Computed values

InGa2AlAs4 (space group #121); HSE06+D3; total magnetic moment per atom 0.0 μB per atom
GdScS3 (space group #62); r²SCAN; E_form -2.2 eV atom⁻¹
CsRb3InHf2ZrSbO12 (space group #1); r²SCAN; hydrogenic donor binding energy 97.3 meV; orbit radius of a donor electron in the hydrogenic model 7.0 Å; static permittivity εs in the screened Coulomb potential of a point charge 11.2
YBi3O6 (space group #2); r2SCAN+U; bulk modulus K 36 GPa
Ge2MoO6 (space group #60); r2SCAN+U; shear elastic modulus 126 GPa; tensile modulus 325 GPa
Hf6PtCd (space group #210); r²SCAN; E_form -0.3 eV atom⁻¹
GaP6N11 (space group #8); the Wannier-Mott model (on r2SCAN's masses and permittivity) (remark: by the Wannier-Mott model); computed electron–hole binding energy counted in the optical gap E_opt 0.23 eV
CaCoSi2 (space group #166); r²SCAN; shear elastic modulus 56 GPa; tensile modulus 140 GPa